When ZrRhCuSi2 in No. 119 is calculated with PET-MAD-S 1.6 (machine-learned potential) (remark: without LO-TO splitting), the top optical phonon is 512 cm⁻¹.